{"formula": "Mo2VSe6", "sg": "Cm", "xc": "PBEsol+DMFT", "largest persistent d-electron local moment in the paramagnet [μ_B]": 0.362, "largest instantaneous d-shell magnetic moment [μ_B]": 1.840, "QP mass enhancement": 1.274}
{"formula": "PtCu5", "sg": "Cm", "case": "neutral copper-on-platinum antisite defect, 36-atom cell, Cu-rich", "xc": "DFT (PBEsol)", "formation enthalpy [eV]": 0.02}
{"formula": "Li3CeSb2", "sg": "P-3m1", "xc": "HSE06 hybrid DFT", "highest spin magnetic moment among all atomic sites [μ_B]": 1.003}
{"formula": "Au2CuAlTe4", "sg": "I-42m", "xc": "DFT (PBEsol)", "electronic DOS in a window of about ±0.4 eV centered on the Fermi energy [states/eV per atom]": 0.484}
{"formula": "Ti3SiO8", "sg": "Cm", "case": "neutral O vacancy (site 3 of 8), 36-atom cell", "xc": "DFT (PBEsol)", "calculated maximum gap around the Fermi energy [eV]": 2.705, "calculated gap between the highest occupied and lowest unoccupied levels [eV]": 0.024}
{"formula": "ScCuSnS3", "sg": "Cmc21", "case": "neutral Sn vacancy, 36-atom cell, from the pure elements", "xc": "MACE-MPA-0+D3(BJ) (machine-learned potential)", "remark": "doubtful", "formation enthalpy [eV]": 1.23}
{"formula": "strontium phosphide", "sg": "P-3m1", "case": "(10-10) surface, 13.2 Å film", "xc": "HISS+SOC", "VBM depth below vacuum [eV]": 3.79}
{"formula": "HfCu2Al", "sg": "P63/mmc", "case": "(10-10) surface, 3.6 Å film", "xc": "HSE06 hybrid DFT", "vacuum work function [eV]": 3.56}
{"formula": "Ti3W4", "sg": "R-3m", "case": "(0001) surface, 12.7 Å film", "xc": "DFT (PBEsol)", "γ_surf [J m-2]": 3.36}
{"formula": "Ta10Nb", "sg": "C2/m", "case": "(001) surface, 14.2 Å film", "xc": "SG4", "remark": "doubtful: it includes the strain energy of another functional's geometry", "γ_surf [J m-2]": 2.97}
{"formula": "Ge2Si3", "sg": "I41", "case": "neutral lithium interstitial, 40-atom cell, Ge-rich", "xc": "LAK", "remark": "doubtful: it includes the strain energy of another functional's geometry", "formation enthalpy [eV]": 0.87}
{"formula": "Sr5Ca", "sg": "Pmmn", "case": "(010) surface, 18.7 Å film", "xc": "rev-vdW-DF2", "vacuum work function [eV]": 2.52}
{"formula": "Mg5InY8Ga2", "sg": "P4/mmm", "case": "middle pair", "xc": "DFT (PBEsol)", "electronic DOS in a window of about ±0.4 eV centered on the Fermi energy [states/eV per atom]": 0.823, "binding energy Eb of the defect pair (negative for attraction) [eV]": -0.015}
{"formula": "Co2PdSe4", "sg": "C2/m", "xc": "r2SCAN meta-GGA", "S-wave velocity of the polycrystalline material [km s⁻¹]": 2.225, "Debye characteristic temperature from elastic data [K]": 284.8}
{"formula": "LaY2In", "sg": "I-4m2", "case": "(100) surface, 9.5 Å film", "xc": "DFT (PBEsol)", "electronic DOS in a window of about ±0.2 eV centered on the Fermi energy [states/eV per atom]": 1.405}
{"formula": "Sc2In3", "sg": "P4/m", "case": "(110) surface, 10.0 Å film", "xc": "v2-sregTM", "electronic DOS in a window of about ±0.2 eV centered on the Fermi energy [states/eV per atom]": 0.801}
{"formula": "Li2InGaS4", "sg": "I-4", "case": "germanium on the indium site, 1 in 4", "xc": "DFT-LDA", "remark": "doubtful: it includes the strain energy of another functional's geometry", "substitutional energy [eV]": 1.63}
{"formula": "CsRhSe2", "sg": "R3m", "case": "neutral copper interstitial, 28-atom cell", "xc": "DFT (PBEsol)", "remark": "doubtful: the moment doesn't fit the electron count, so bands are partly filled on this k-mesh", "total spin magnetic moment of the cell [μ_B]": 0.559, "highest spin magnetic moment among all atomic sites [μ_B]": 0.054}
{"formula": "VSb2Se4", "sg": "C2/m", "xc": "rVV10", "remark": "doubtful: it relaxed to a cell whose proportions differ from the given one's by over 8%", "electronic DOS in a window of about ±0.4 eV centered on the Fermi energy [states/eV per atom]": 0.473, "spin polarization around the Fermi energy [%]": 66.22, "highest spin magnetic moment among all atomic sites [μ_B]": 2.492}
{"formula": "In6P2As3Sb", "sg": "P1", "case": "neutral As-on-In antisite (site 6 of 6), 24-atom cell", "xc": "DFT (PBEsol)", "calculated gap between the highest occupied and lowest unoccupied levels [eV]": 0.000}
{"formula": "RbPt2S3", "sg": "R-3m", "xc": "PET-OMat-S+D3(BJ) (machine-learned potential)", "second-order elastic constant C44 [GPa]": 10.60, "highest phonon frequency at q = 0 for the cell used in the calculation [cm-1]": 344.8, "Poisson's ratio (Hill)": 0.285, "longitudinal wave velocity of the polycrystalline aggregate [km s⁻¹]": 2.994, "S-wave velocity of the polycrystalline material [km s⁻¹]": 1.642, "Debye characteristic temperature from elastic data [K]": 190.1}
{"formula": "Sc5AsSe5", "sg": "C2/m", "case": "(100) surface, 5.7 Å film", "xc": "DFT (PBEsol)", "vacuum work function [eV]": 3.85}
{"formula": "Cd5ZnS5Se", "sg": "Cm", "case": "As substituting for S (site 1 of 5), 6.67% As", "xc": "r2SCAN+rVV10", "total spin magnetic moment of the cell [μ_B]": 1, "highest spin magnetic moment among all atomic sites [μ_B]": 0.300}
{"formula": "chalcopyrite zinc silicon arsenide", "sg": "I-42d", "case": "boron on the zinc site, 1 in 8", "xc": "DFT (PBEsol)", "substitutional energy [eV]": 2.04}
{"formula": "Cs2PtF4Cl2", "sg": "I4/mmm", "xc": "DFT (PBEsol)", "electron effective mass [m_e]": 0.93}
{"formula": "ZnIn2", "sg": "Fm-3m", "case": "mercury on the indium site, 1 in 16", "xc": "DFT-LDA", "remark": "doubtful", "electronic DOS in a window of about ±0.4 eV centered on the Fermi energy [states/eV per atom]": 0.351}
{"formula": "VRh4Pt4", "sg": "I4/mmm", "xc": "PET-MAD-S 1.6 (machine-learned potential)", "cell volume per atom [Å³ per atom]": 14.3}
{"formula": "Pd5Ag2", "sg": "C2/c", "xc": "PET-OMat-S (machine-learned potential)", "VRH shear modulus G [GPa]": 40.53, "VRH-averaged elastic modulus E [GPa]": 110.8, "Poisson's ratio (Hill)": 0.367, "longitudinal wave velocity of the polycrystalline aggregate [km s⁻¹]": 4.166, "S-wave velocity of the polycrystalline material [km s⁻¹]": 1.912, "Debye characteristic temperature from elastic data [K]": 254.6}
{"formula": "Ta2Ru3IrAl2", "sg": "P4mm", "case": "(110) surface, 4.3 Å film", "xc": "DFT (PBEsol)", "electronic DOS in a window of about ±0.2 eV centered on the Fermi energy [states/eV per atom]": 0.759}
{"formula": "FePtCu2", "sg": "P4mm", "case": "(110) surface, 9.5 Å film", "xc": "r2SCAN meta-GGA", "electronic DOS in a window of about ±0.2 eV centered on the Fermi energy [states/eV per atom]": 0.548, "spin polarization around the Fermi energy [%]": -35.41, "highest spin magnetic moment among all atomic sites [μ_B]": 3.251}
{"formula": "HfZr2TiS8", "sg": "P1", "case": "selenium on the sulfur site (site 8 of 8), 1 in 16", "xc": "r2SCAN+rVV10", "remark": "doubtful: it includes the strain energy of another functional's geometry", "substitutional energy [eV]": 0.51}
{"formula": "LaZrTe3", "sg": "C2/m", "case": "titanium on the zirconium site, 1 in 6", "xc": "PET-OMat-S (machine-learned potential)", "substitutional energy [eV]": 0.53}